MACE-MPA-0 (machine-learned potential) gives Ta3Nb3C4N2 [Pm] a VRH shear modulus G of 76.89 GPa, a Young's modulus (Voigt–Reuss–Hill average) of 210.6 GPa, an ω_max(Γ) of the simulation cell of 718.6 cm^-1, a νH of 0.369, a longitudinal wave speed cL in a polycrystal of 5.990 km s⁻¹ and an isotropic aggregate VS of 2.728 km s⁻¹.

GGA-PBEsol predicts that GaAlNP [P3m1, No. 156] has a VRH shear modulus G of 56.43 GPa, a Young's modulus (Voigt–Reuss–Hill average) of 145.5 GPa, a c11 of 184.7 GPa, a c12 of 71.53 GPa, a c13 of 74.20 GPa and a c33 of 229.7 GPa.

EAM (force field) gives Pd5Au3 intermetallic [I4/mmm, No. 139] a VRH shear modulus G of 39.17 GPa, a Young's modulus (Voigt–Reuss–Hill average) of 109.5 GPa, an ω_max(Γ) of the simulation cell of 189.9 cm^-1, a mixing energy relative to Au and Pd in the Fm-3m structure of -33.99 meV/atom, a νH of 0.398 and a longitudinal wave speed cL in a polycrystal of 3.930 km s⁻¹.

GFN1-xTB (tight binding) predicts that Sn5SiGe6 [P3m1] has a VRH shear modulus G of 13.65 GPa, a Young's modulus (Voigt–Reuss–Hill average) of 38.18 GPa, a c11 of 78.34 GPa, a c12 of 59.10 GPa, a c13 of 48.75 GPa and a c33 of 94.47 GPa.

PET-MAD-S 1.6 (machine-learned potential) gives ThRu3B2 [P6/mmm] a VRH shear modulus G of 114.7 GPa, a Young's modulus (Voigt–Reuss–Hill average) of 293.9 GPa, a c11 of 403.4 GPa, a c12 of 196.4 GPa, a c13 of 86.28 GPa and a c33 of 468.8 GPa.

PET-OMat-S (machine-learned potential) predicts that Rh2CoNiTiAl3 [Amm2, No. 38] has a VRH shear modulus G of 48.18 GPa, a Young's modulus (Voigt–Reuss–Hill average) of 132.1 GPa, an ω_max(Γ) of the simulation cell of 398.0 cm^-1, a νH of 0.371, a longitudinal wave speed cL in a polycrystal of 5.748 km s⁻¹ and an isotropic aggregate VS of 2.605 km s⁻¹.

GGA-PBE predicts that AgCu3O2 (silver copper oxide) [R-3m, No. 166] (remark: doubtful) has a VRH shear modulus G of 9.51 GPa, a Young's modulus (Voigt–Reuss–Hill average) of 27.28 GPa, a c11 of 92.07 GPa, a c12 of 56.08 GPa, a c13 of 64.45 GPa and a c33 of 77.24 GPa.

SevenNet-l3i5 (machine-learned potential) predicts that AlIn3O6 [R3] has a VRH shear modulus G of 71.55 GPa, a Young's modulus (Voigt–Reuss–Hill average) of 187.4 GPa, an ω_max(Γ) of the simulation cell of 613.7 cm^-1, an enthalpy of mixing ΔH_mix from the R-3c end members In2O3 and Al2O3 of 43.27 meV/atom, a νH of 0.310 and a longitudinal wave speed cL in a polycrystal of 6.323 km s⁻¹.

GGA-PBEsol gives Y4SbAsS3 [P-6m2, No. 187] (remark: doubtful: differences from other cells or methods may come from unequal k-meshes, smearings or other settings) a VRH shear modulus G of 33.10 GPa, a Young's modulus (Voigt–Reuss–Hill average) of 85.24 GPa, a c11 of 112.0 GPa, a c12 of 57.22 GPa, a c13 of 39.28 GPa and a c33 of 108.4 GPa.

PET-OMat-S (machine-learned potential) gives Ba2SrSi6 [P-3m1] a VRH shear modulus G of 35.58 GPa, a Young's modulus (Voigt–Reuss–Hill average) of 86.85 GPa, a c11 of 109.2 GPa, a c12 of 42.29 GPa, a c13 of 25.88 GPa and a c33 of 73.60 GPa.

GGA-PBE gives InGa3Sb2As2 [Amm2, No. 38] (remark: doubtful) a VRH shear modulus G of 27.22 GPa, a Young's modulus (Voigt–Reuss–Hill average) of 68.96 GPa, a νH of 0.267, a Vickers hardness predicted by an empirical model of 4.110 GPa, a longitudinal wave speed cL in a polycrystal of 4.036 km s⁻¹ and an isotropic aggregate VS of 2.276 km s⁻¹.

Stillinger-Weber (force field) predicts that Cd3ZnTeSSe2 [Cm] has a VRH shear modulus G of 30.32 GPa, a Young's modulus (Voigt–Reuss–Hill average) of 77.29 GPa, an ω_max(Γ) of the simulation cell of 387.9 cm^-1 and an enthalpy of mixing ΔH_mix from the Cmm2 end members Cd3ZnS2Se2 and Cd3ZnTe2Se2 of 11.70 meV/atom.

EAM (force field) predicts that Fe2Cu4PtNi intermetallic [Amm2, No. 38] has a VRH shear modulus G of 48.65 GPa, a Young's modulus (Voigt–Reuss–Hill average) of 130.7 GPa, an ω_max(Γ) of the simulation cell of 278.2 cm^-1, an enthalpy of mixing ΔH_mix from the P-6m2 end members Fe6PtNi and Cu6PtNi of 4.610 meV/atom, a νH of 0.343 and a longitudinal wave speed cL in a polycrystal of 4.306 km s⁻¹.

GFN1-xTB (tight binding) gives B1 AlAs a VRH shear modulus G of 32.45 GPa, a Young's modulus (Voigt–Reuss–Hill average) of 87.08 GPa, a c11 of 200.4 GPa, a c12 of 37.42 GPa, a c44 of 15.54 GPa and a νH of 0.342. In experiments on AlAs (F-43m), the shear modulus is 42.4 GPa and the Young's modulus is 116 GPa. In experiments on AlAs (zincblende, F-43m), the Poisson's ratio is 0.3.

GGA-PBEsol predicts that GaAlS3 [C2/m] has a VRH shear modulus G of 33.61 GPa, a Young's modulus (Voigt–Reuss–Hill average) of 88.02 GPa, a νH of 0.309, a longitudinal wave speed cL in a polycrystal of 6.032 km s⁻¹ and an isotropic aggregate VS of 3.169 km s⁻¹.

GGA-PBE gives H2YGaO4 [Pm] a VRH shear modulus G of 41.08 GPa, a Young's modulus (Voigt–Reuss–Hill average) of 110.2 GPa, an ω_max(Γ) of the simulation cell of 2923 cm^-1, an enthalpy of mixing ΔH_mix from the Pmn21 end members HYO2 and HGaO2 of 64.48 meV/atom, a νH of 0.341 and a longitudinal wave speed cL in a polycrystal of 6.031 km s⁻¹.

MACE-MPA-0 (machine-learned potential) gives MgBi2O6 (magnesium bismuth oxide) [Pmn2_1, No. 31] a VRH shear modulus G of 50.60 GPa, a Young's modulus (Voigt–Reuss–Hill average) of 126.3 GPa, a νH of 0.248, a longitudinal wave speed cL in a polycrystal of 4.617 km s⁻¹, an isotropic aggregate VS of 2.674 km s⁻¹ and a θD from the mean sound velocity of 366.3 K.

GGA-PBEsol gives TlAg intermetallic [Pm-3m, No. 221] a VRH shear modulus G of 2.87 GPa, a Young's modulus (Voigt–Reuss–Hill average) of 8.47 GPa and a νH of 0.476.

PET-MAD-S 1.6+D3(BJ) (machine-learned potential) predicts that MgSnPbBr6 [P312] has a VRH shear modulus G of 12.56 GPa, a Young's modulus (Voigt–Reuss–Hill average) of 33.43 GPa, an ω_max(Γ) of the simulation cell of 200.9 cm^-1, an enthalpy of mixing ΔH_mix from the P-31m end members MgSn2Br6 and MgPb2Br6 of 0.402 meV/atom, a νH of 0.331 and a longitudinal wave speed cL in a polycrystal of 3.198 km s⁻¹.

SevenNet-l3i5 (machine-learned potential) predicts that CoAl4 [R-3m] has a VRH shear modulus G of 26.78 GPa, a Young's modulus (Voigt–Reuss–Hill average) of 73.65 GPa, a c11 of 136.8 GPa, a c12 of 86.01 GPa, a c13 of 68.67 GPa and a c33 of 162.7 GPa.

PET-OMat-S (machine-learned potential) predicts that AuCu3Sn4 intermetallic [Cmce, No. 64] has a VRH shear modulus G of 27.33 GPa, a Young's modulus (Voigt–Reuss–Hill average) of 72.49 GPa and a νH of 0.326.

SevenNet-l3i5 (machine-learned potential) gives Mg2CrMoO8 (magnesium chromium molybdenum oxide) [Amm2, No. 38] a VRH shear modulus G of 34.41 GPa, a Young's modulus (Voigt–Reuss–Hill average) of 85.86 GPa, an ω_max(Γ) of the simulation cell of 950.6 cm^-1 and an enthalpy of mixing ΔH_mix from the Cmcm end members MgCrO4 and MgMoO4 of 6.356 meV/atom.

SevenNet-0 (machine-learned potential) predicts that NaLiTa2O6 (sodium lithium tantalum oxide) [R3, No. 146] has a VRH shear modulus G of 64.66 GPa, a Young's modulus (Voigt–Reuss–Hill average) of 160.4 GPa, a c11 of 187.3 GPa, a c12 of 42.96 GPa, a c13 of 66.32 GPa and a c33 of 207.5 GPa.

PET-OMAD-S (machine-learned potential) predicts that Hf3ZrCN3 [Amm2, No. 38] has a VRH shear modulus G of 158.0 GPa, a Young's modulus (Voigt–Reuss–Hill average) of 391.2 GPa, an ω_max(Γ) of the simulation cell of 633.7 cm^-1 and an enthalpy of mixing ΔH_mix from the Cmmm end members Hf4CN3 and Zr4CN3 of -7.042 meV/atom.